Calculated properties

compound, symmetry, case, theory, result
Ag2P2O7, C2/m, "[001], [010] shear strain component = +2.25%", DFT (r2SCAN), avg. NN distance rNN 1.636 Å; smallest first-neighbour distance of oxygen 1.509 Å; maximum first-shell O–neighbour separation r_max 1.583 Å
SrGdO4, Cm, on the lattice of SrLaO4, DFT-PBEsol, avg. NN distance rNN 1.952 Å; Gd-site bond length averaged over the 8 nearest neighbours 2.512 Å
Bi2O2Se, I4/mmm, "+1.5% uniaxial strain along [001], other dimensions held", DFT-PBEsol, avg. NN distance rNN 2.512 Å; smallest first-neighbour distance of selenium 3.281 Å; maximum first-shell Se–neighbour separation r_max 3.874 Å
BaMgB2O5, C2, "+1% (100) biaxial strain, out-of-plane dimension fixed", hybrid DFT (HSE06), avg. NN distance rNN 1.581 Å; smallest first-neighbour distance of barium 2.725 Å; maximum first-shell Ba–neighbour separation r_max 3.131 Å